{"formula": "decomposition of surface-bound CHCC to surface-bound CCC and hydrogen adatom on Ru(101̄5)", "xc": "harmonic transition-state theory on rev-vdW-DF2", "remark": "this method missed its lab check on barriers", "log10 of the forward rate constant in s⁻¹ (200 °C)": 1.6, "log10 of the forward rate constant in s⁻¹ (300 °C)": 3.7, "log10 of the forward rate constant in s⁻¹ (400 °C)": 5.1, "log10 of the backward rate constant in s⁻¹ (300 °C, per site at unit coverages)": 5.5}
{"formula": "elementary step SiF₃CH₃* + * → CH₃* + SiF₃* on Mo(110)", "xc": "harmonic transition-state theory on r2SCAN+rVV10//rev-vdW-DF2", "remark": "the same calculation in rev-vdW-DF2 missed its lab check on barriers; the saddle is mainly another motion than the bond's breaking", "log10 of the forward rate constant in s⁻¹ (200 °C)": 7.7, "log10 of the forward rate constant in s⁻¹ (300 °C)": 8.2, "log10 of the forward rate constant in s⁻¹ (400 °C)": 8.6, "log10 of the backward rate constant in s⁻¹ (300 °C, per site at unit coverages)": -1.3, "log10 of the reaction probability per collision from the gas (300 °C)": -3.5}
{"formula": "elementary step CH₃O* + * → CH₃* + O* on tetragonal MoSi₂(112) with Si termination", "xc": "harmonic transition-state theory on r2SCAN+rVV10//rev-vdW-DF2", "remark": "the same calculation in rev-vdW-DF2 missed its lab check on barriers", "log10 of the forward rate constant in s⁻¹ (200 °C)": -6.2, "log10 of the forward rate constant in s⁻¹ (300 °C)": -2.7, "log10 of the forward rate constant in s⁻¹ (400 °C)": -0.2, "log10 of the backward rate constant in s⁻¹ (300 °C, per site at unit coverages)": -11.6}
{"formula": "reaction cyclo[C(CH2CH3)(Si)CHCHCHCH]* → (EtCp)* + Si* on Ni/Si-terminated NiSi(111)", "xc": "harmonic transition-state theory on RPBE//rev-vdW-DF2", "log10 of the forward rate constant in s⁻¹ (200 °C)": 12.6, "log10 of the forward rate constant in s⁻¹ (300 °C)": 12.8, "log10 of the forward rate constant in s⁻¹ (400 °C)": 13.0, "log10 of the backward rate constant in s⁻¹ (300 °C, per site at unit coverages)": 6.3}
{"formula": "reaction Cu(hfac)2* → Cu(hfac)* + hfac* on Al-terminated θ-CuAl2(001) precovered with 1.1 hfac per nm²", "case": "1.83 nm² cell, hfac: hexafluoroacetylacetonate", "xc": "harmonic transition-state theory on rev-vdW-DF2", "remark": "this method missed its lab check on clean surfaces' barriers; the surface itself rearranges; the layer rearranges into a higher form than its reference, and a lower one may exist; only an estimate, as no saddle converged; may be too fast, as any rise to the separated fragments isn't counted", "log10 of the forward rate constant in s⁻¹ (200 °C)": 11.8, "log10 of the forward rate constant in s⁻¹ (300 °C)": 11.9, "log10 of the forward rate constant in s⁻¹ (400 °C)": 11.9}
{"formula": "dissociation of an adsorbed C6 chain into CCCC* and C2* on the Al-terminated Al₃Ti(110) surface", "case": "chain-C6: a chain of bare carbon atoms", "xc": "harmonic transition-state theory on optB88-vdW//rev-vdW-DF2", "remark": "the same calculation in rev-vdW-DF2 missed its lab check on barriers", "log10 of the forward rate constant in s⁻¹ (200 °C)": 3.0, "log10 of the forward rate constant in s⁻¹ (300 °C)": 4.6, "log10 of the forward rate constant in s⁻¹ (400 °C)": 5.8, "log10 of the backward rate constant in s⁻¹ (300 °C, per site at unit coverages)": 6.9}
{"formula": "Cl loss from SiBrCl₃* to give SiBrCl₂* and Cl* on Si-terminated C49-TiSi₂(021) (a axis shortest, b axis longest)", "xc": "harmonic transition-state theory on r2SCAN+rVV10//rev-vdW-DF2", "remark": "the same calculation in rev-vdW-DF2 missed its lab check on barriers", "log10 of the forward rate constant in s⁻¹ (200 °C)": 4.7, "log10 of the forward rate constant in s⁻¹ (300 °C)": 6.0, "log10 of the forward rate constant in s⁻¹ (400 °C)": 7.0, "log10 of the backward rate constant in s⁻¹ (300 °C, per site at unit coverages)": -5.3, "log10 of the reaction probability per collision from the gas (300 °C)": -7.5}
{"formula": "the reaction C2H4* + O* → CH2CH* + OH* on Co(0001)", "xc": "harmonic transition-state theory on RPBE//rev-vdW-DF2", "log10 of the forward rate constant in s⁻¹ (200 °C, per site at unit coverages)": 1.1, "log10 of the forward rate constant in s⁻¹ (300 °C, per site at unit coverages)": 3.2, "log10 of the forward rate constant in s⁻¹ (400 °C, per site at unit coverages)": 4.6, "log10 of the backward rate constant in s⁻¹ (300 °C, per site at unit coverages)": 6.2}
{"formula": "reaction Mo((CH3)3CN)(NH2)* → Mo((CH3)3CN)(NH)* + H* on Mo/N-terminated β-Mo2N(001)", "xc": "harmonic transition-state theory on r2SCAN+rVV10//rev-vdW-DF2", "remark": "the same calculation in rev-vdW-DF2 missed its lab check on barriers; the program warned about an electronic state", "log10 of the forward rate constant in s⁻¹ (200 °C)": 1.9, "log10 of the forward rate constant in s⁻¹ (300 °C)": 3.9, "log10 of the forward rate constant in s⁻¹ (400 °C)": 5.3, "log10 of the backward rate constant in s⁻¹ (300 °C, per site at unit coverages)": 2.2}
{"formula": "CH₂NH₂* decomposition to CH₂* + NH₂* on an Si-terminated IrSi(011) slab with axes labelled so that b < a < c", "xc": "harmonic transition-state theory on r2SCAN+rVV10//rev-vdW-DF2", "remark": "the same calculation in rev-vdW-DF2 missed its lab check on barriers", "log10 of the forward rate constant in s⁻¹ (200 °C)": 6.2, "log10 of the forward rate constant in s⁻¹ (300 °C)": 7.5, "log10 of the forward rate constant in s⁻¹ (400 °C)": 8.4, "log10 of the backward rate constant in s⁻¹ (300 °C, per site at unit coverages)": 0.5}
{"formula": "SiCl₃I(a) → SiCl₂I(a) + Cl(a) on the Si-terminated (111) face of NiSi₂", "xc": "harmonic transition-state theory on RPBE//rev-vdW-DF2", "remark": "the reactant is unbound in this method, so this means little", "log10 of the forward rate constant in s⁻¹ (200 °C)": 2.6, "log10 of the forward rate constant in s⁻¹ (300 °C)": 4.5, "log10 of the forward rate constant in s⁻¹ (400 °C)": 5.9}
{"formula": "step in which adsorbed CH₃C(O)NCH₂ and adsorbed O react to give adsorbed CH₃C(O)NCH and adsorbed OH on Rh(111)", "xc": "harmonic transition-state theory on optB88-vdW//rev-vdW-DF2", "remark": "the same calculation in rev-vdW-DF2 missed its lab check on barriers", "log10 of the forward rate constant in s⁻¹ (200 °C, per site at unit coverages)": -1.5, "log10 of the forward rate constant in s⁻¹ (300 °C, per site at unit coverages)": 1.2, "log10 of the forward rate constant in s⁻¹ (400 °C, per site at unit coverages)": 3.0, "log10 of the backward rate constant in s⁻¹ (300 °C, per site at unit coverages)": 4.2}
{"formula": "AlH₂Cl* → AlHCl* + H* on Al/Co-terminated CoAl(110)", "xc": "harmonic transition-state theory on r2SCAN+rVV10//rev-vdW-DF2", "remark": "the same calculation in rev-vdW-DF2 missed its lab check on barriers; the slab's lower magnetic state isn't used", "log10 of the forward rate constant in s⁻¹ (200 °C)": 13.0, "log10 of the forward rate constant in s⁻¹ (300 °C)": 13.1, "log10 of the forward rate constant in s⁻¹ (400 °C)": 13.1, "log10 of the backward rate constant in s⁻¹ (300 °C, per site at unit coverages)": 11.7, "log10 of the reaction probability per collision from the gas (300 °C)": 0.0}
{"formula": "the reaction star-C4* → CCC* + C* on Si-terminated tetragonal WSi2(112)", "case": "star-C4: three bare carbon atoms around a fourth", "xc": "harmonic transition-state theory on RPBE//rev-vdW-DF2", "remark": "the surface itself rearranges", "log10 of the forward rate constant in s⁻¹ (200 °C)": 6.7, "log10 of the forward rate constant in s⁻¹ (300 °C)": 7.9, "log10 of the forward rate constant in s⁻¹ (400 °C)": 8.8, "log10 of the backward rate constant in s⁻¹ (300 °C, per site at unit coverages)": 2.5}
{"formula": "reaction Co(iPr-amd)2* → Co(CH3CH(CH3)NC(CH2)NCH(CH3)CH3)(iPr-amd)* + H* on Si-terminated CoSi2(111) precovered with 5.4 Cl per nm²", "case": "1.49 nm² cell, iPr-amd: N,N'-diisopropylacetamidinate", "xc": "harmonic transition-state theory on RPBE//rev-vdW-DF2", "remark": "includes a transfer of charge that depends on the cell, and is probably overstated; may be too fast, as any rise to the separated fragments isn't counted; may be bound too weakly, as this method favours another spin", "log10 of the forward rate constant in s⁻¹ (200 °C)": -8.5, "log10 of the forward rate constant in s⁻¹ (300 °C)": -4.9, "log10 of the forward rate constant in s⁻¹ (400 °C)": -2.4}
{"formula": "BBB* → B2* + B* on Al/Ni-terminated NiAl(110)", "xc": "harmonic transition-state theory on optB88-vdW//rev-vdW-DF2", "remark": "the same calculation in rev-vdW-DF2 missed its lab check on barriers; the saddle has no imaginary mode on a rigid slab; the surface itself rearranges", "log10 of the forward rate constant in s⁻¹ (200 °C)": 0.6, "log10 of the forward rate constant in s⁻¹ (300 °C)": 2.7, "log10 of the forward rate constant in s⁻¹ (400 °C)": 4.2}
{"formula": "elementary step Si(CH₃)₃* + * → Si(CH₃)₂* + CH₃* on W(110)", "xc": "harmonic transition-state theory on rev-vdW-DF2", "remark": "this method missed its lab check on barriers", "log10 of the forward rate constant in s⁻¹ (200 °C)": 8.3, "log10 of the forward rate constant in s⁻¹ (300 °C)": 9.2, "log10 of the forward rate constant in s⁻¹ (400 °C)": 9.8, "log10 of the backward rate constant in s⁻¹ (300 °C, per site at unit coverages)": 3.9}
{"formula": "reaction cyclo[C(CF3)CHC(CF3)OSiHO]* → SiHOC(CF3)(CHC(CF3)(O))* on Cu(111)", "xc": "harmonic transition-state theory on RPBE//rev-vdW-DF2", "log10 of the forward rate constant in s⁻¹ (200 °C)": -0.1, "log10 of the forward rate constant in s⁻¹ (300 °C)": 2.2, "log10 of the forward rate constant in s⁻¹ (400 °C)": 3.8, "log10 of the backward rate constant in s⁻¹ (300 °C)": 12.5}
{"formula": "elementary step Al(CH₃CH(CH₂)CH₃)3Cl* → Al(CH₃CH(CH₂)CH₃)3* + Cl* over the Al–Sc-terminated (111) surface of Al₃Sc", "xc": "harmonic transition-state theory on r2SCAN+rVV10//rev-vdW-DF2", "remark": "the same calculation in rev-vdW-DF2 missed its lab check on barriers; only an estimate, as no saddle converged", "log10 of the forward rate constant in s⁻¹ (200 °C)": 10.7, "log10 of the forward rate constant in s⁻¹ (300 °C)": 11.1, "log10 of the forward rate constant in s⁻¹ (400 °C)": 11.4, "log10 of the backward rate constant in s⁻¹ (300 °C, per site at unit coverages)": 6.6}
{"formula": "surface reaction CHCC_ads → CH_ads + C2_ads on TaSi₂(101̄2), Si termination", "xc": "harmonic transition-state theory on rev-vdW-DF2", "remark": "this method missed its lab check on barriers; the surface itself rearranges", "log10 of the forward rate constant in s⁻¹ (200 °C)": -1.9, "log10 of the forward rate constant in s⁻¹ (300 °C)": 0.7, "log10 of the forward rate constant in s⁻¹ (400 °C)": 2.5}
{"formula": "cyclo[C(CHCH)CHCHCHCH]* + O* → cyclo[C(CHC)CHCHCHCH]* + OH* on Ir(111)", "xc": "harmonic transition-state theory on rev-vdW-DF2", "remark": "this method missed its lab check on barriers", "log10 of the forward rate constant in s⁻¹ (200 °C, per site at unit coverages)": 0.0, "log10 of the forward rate constant in s⁻¹ (300 °C, per site at unit coverages)": 2.4, "log10 of the forward rate constant in s⁻¹ (400 °C, per site at unit coverages)": 4.0, "log10 of the backward rate constant in s⁻¹ (300 °C, per site at unit coverages)": 4.8}
{"formula": "the reaction SiH2I* → SiHI* + H* on Ru/Si-terminated CsCl-type RuSi(110)", "xc": "harmonic transition-state theory on RPBE//rev-vdW-DF2", "log10 of the forward rate constant in s⁻¹ (200 °C)": 4.3, "log10 of the forward rate constant in s⁻¹ (300 °C)": 5.7, "log10 of the forward rate constant in s⁻¹ (400 °C)": 6.7, "log10 of the backward rate constant in s⁻¹ (300 °C, per site at unit coverages)": 6.7}
{"formula": "AlH₃Cl_ad → AlH₃_ad + Cl_ad on Al-terminated γ-TiAl (110)", "xc": "harmonic transition-state theory on RPBE//rev-vdW-DF2", "remark": "a bond is so stretched that an adsorbate may be little more than its pieces; the saddle has no imaginary mode on a rigid slab", "log10 of the forward rate constant in s⁻¹ (200 °C)": 4.4, "log10 of the forward rate constant in s⁻¹ (300 °C)": 5.9, "log10 of the forward rate constant in s⁻¹ (400 °C)": 6.9}
{"formula": "the reaction AlFI2* → AlI2* + F* on Al/Rh-terminated RhAl(110)", "xc": "harmonic transition-state theory on RPBE//rev-vdW-DF2", "remark": "a bond is so stretched that an adsorbate may be little more than its pieces; only an estimate, as no saddle converged", "log10 of the forward rate constant in s⁻¹ (200 °C)": 1.3, "log10 of the forward rate constant in s⁻¹ (300 °C)": 3.2, "log10 of the forward rate constant in s⁻¹ (400 °C)": 4.6}
{"formula": "surface reaction Nb(CO)₄_ads → Nb(CO)₃_ads + CO_ads on NbSi₂(101̄2), Si termination", "xc": "harmonic transition-state theory on r2SCAN+rVV10//rev-vdW-DF2", "remark": "the same calculation in rev-vdW-DF2 missed its lab check on barriers; the surface itself rearranges", "log10 of the forward rate constant in s⁻¹ (200 °C)": 7.0, "log10 of the forward rate constant in s⁻¹ (300 °C)": 8.2, "log10 of the forward rate constant in s⁻¹ (400 °C)": 9.1}
{"formula": "decomposition SiClI* → SiI* + Cl* over MnP-structured RhSi (011), Si termination, axes b < a < c", "xc": "harmonic transition-state theory on rev-vdW-DF2", "remark": "this method missed its lab check on barriers", "log10 of the forward rate constant in s⁻¹ (200 °C)": 8.8, "log10 of the forward rate constant in s⁻¹ (300 °C)": 9.5, "log10 of the forward rate constant in s⁻¹ (400 °C)": 10.0, "log10 of the backward rate constant in s⁻¹ (300 °C, per site at unit coverages)": 9.6}